The reaction HfCl4 → HfCl3* + Cl* at a full inhibitor layer of aniline (bound by aniline + OH* → C6H6N* + H2O; 4.3 per nm²) on amorphous InGaZnO$_{4}$ surface with an OH density of 6.9 nm⁻² (surface cell area 1.16 nm², p = 10 Pa) was studied in transition-state theory on r2SCAN+rVV10 (remark: not checked against measurements; an unconfirmed saddle; one patch of a glass that a learned potential made; the product can fall back, so it assumes a further step that takes 1 s; the slab has a lower form; with estimated vibrations), where its log10 of the net rate per site in s⁻¹, ignoring competing reactions (150 °C) equals -16.4, its log10 of the net rate per site in s⁻¹, ignoring competing reactions (250 °C) equals -15.9 and its log10 of the net rate per site in s⁻¹, ignoring competing reactions (350 °C) equals -15.6. HfO$_{2}$ in the polar orthorhombic Pca2_1 phase (stress-free, lowest unconstrained path found for polarization reversal in 32 formula units) was studied in r2SCAN+rVV10 (remark: not checked against measurements), where its switching barrier equals 60.9 meV per formula unit. the reaction Ru(cymene)(tmm)* → Ru(cyclo[C(CH(CH3)2)CHCHC(CH2)CHCH])(tmm)* + H* on Ru(0001) precovered with 5.0 H per nm² (1.59 nm² cell, cymene: p-cymene, tmm: trimethylenemethane) was studied in RPBE//rev-vdW-DF2 (remark: the search may have missed a lower arrangement of the layer; the reactant is unbound in this method, so this means little), where its activation barrier from the adsorbed reactant equals 0.30 eV. Within PBEsol, in-plane diffusion of B in the Σ3 (112)/[1$\bar{1}$0] symmetric tilt GB of BCC Mo (remark: the same calculation in r2SCAN missed its lab check) is found to have a migration barrier of the interstitial B (along [1-10]) of 1.80 eV and a migration barrier of the interstitial B (along [11-1]) of 1.81 eV. Within transition-state theory on ωB97M-V//r2SCAN+rVV10, the reaction [C5H7O2]* + Ru(EtCp)2 → EtCp* + [C5H7O2]Ru(EtCp)* (Ru(EtCp)2 = bis(ethylcyclopentadienyl)ruthenium) at a full inhibitor layer of acetylacetone (enol) (bound by Hacac + OH* → C5H7O2* + H2O; 3.6 per nm²) on amorphous Al$_{2}$O$_{3}$ surface with an OH density of 7.2 nm⁻² (surface cell area 1.11 nm², p = 10 Pa) (remark: not checked against measurements; a surface atom is drawn up, over an unknown barrier; crowded by its periodic images; from a constrained structure, not a true saddle; one patch of a glass that a learned potential made; the final products' energy is unknown; the slab has a lower form; with estimated vibrations) is found to have a log10 of the net rate per site in s⁻¹, ignoring competing reactions (150 °C) of -46.4, a log10 of the net rate per site in s⁻¹, ignoring competing reactions (250 °C) of -38.0 and a log10 of the net rate per site in s⁻¹, ignoring competing reactions (350 °C) of -32.3. Within transition-state theory on r2SCAN+rVV10, H2 adsorbed on a full inhibitor layer of pivalic acid (bound by tBuCOOH + OH* → C5H9O2* + H2O; 0.7 per nm²) on methylated amorphous SiO2 (a model of SiOCH), with 2.8 Si-CH3 and 1.4 OH per nm² (1.45 nm² cell) (remark: this method missed its lab check on layers' densities and losses; one patch of a glass that a learned potential made; the slab may have a lower form) is found to have a log10 of the prefactor of molecular desorption in s⁻¹ (250 °C) of 12.0, a log10 of the rate constant of molecular desorption in s⁻¹ (150 °C) of 12.1, a log10 of the rate constant of molecular desorption in s⁻¹ (250 °C) of 12.0, a log10 of the rate constant of molecular desorption in s⁻¹ (350 °C) of 12.0 and a log10 of the rate constant of molecular desorption in s⁻¹ (450 °C) of 12.0. Within HSE06 on r2SCAN geometries, an O atom (bonded to 2 In and 1 Ga at 1.85 to 2.19 Å) in amorphous indium gallium zinc oxide with an atomic ratio of In:Ga:Zn = 2:2:1 (non-defective cell, melt-quench realization 2) (remark: such values missed their lab check; a learned potential made the glass) is found to have a quadrupole coupling C_Q of ¹⁷O of 3.36 MHz. CF$_{2}$CCHC(CF$_{2}$)OH* on Al-terminated θ-CuAl$_{2}$(001) was studied in optB88-vdW//rev-vdW-DF2 (remark: the same calculation in rev-vdW-DF2 missed its lab check; some starts fell apart, so it may be short-lived), where its adsorption energy (negative if bound) equals -3.47 eV and its formation energy (against H2O(g), CH4(g), HF(g) and H2(g)) equals 7.68 eV. Within r2SCAN+rVV10, the reaction SiCl4(g) + H* → SiCl3* + HCl(g) (exchange with a surface group; the two bonds swap partners) at a surface Si atom that is rebonded to a step on hydrogen-covered silicon (001)-2×1 surface containing rebonded SB steps (4.73 nm² supercell) is found to have a length of the new Si-Si bond in the product of 2.32 Å. β-ZrSi (space group Cmcm, #63) (r2SCAN-optimized geometry with lattice parameters c < a < b) was studied in r2SCAN + Boltzmann transport with a constant mean free path (remark: this method missed its lab check), where its apparent carrier density from the size of the mean Hall coefficient at 295 K equals 0.618 ×10²² cm⁻³ and its Hall mobility at 295 K per nm of mean free path equals 4.34 cm²/(V s). Within PBEsol ΔSCF on r2SCAN+rVV10 geometries, a Si atom (in SiH2; bonded to 2 H, and to Si and Ge of the surface) of reacted SiH2 (inserted into a surface Ge-Si bond) on (100)-oriented Si$_{0.5}$Ge$_{0.5}$ in the 2×1 dimer reconstruction with one chemisorbed H at every dimer atom (coverage 0.82 × 10¹⁴ cm⁻²) (remark: not checked against measurements; one random arrangement of the alloy; other products may be lower) is found to have a core-level Si 2p3/2 binding-energy shift (relative to Si bonded to 2 H in gaseous SiH2) of -3.93 eV. Co(PF$_{3}$)$_{2}$ adsorbed on the Si-terminated CoSi$_{2}$(111) surface was studied in rev-vdW-DF2, where its shortest bond from adsorbate Co to surface Si equals 2.34 Å, its shortest bond from adsorbate Co to surface Co equals 2.67 Å, its longest Co-P bond length within the adsorbate equals 2.09 Å and its F-P bond length within the adsorbate equals 1.58 Å.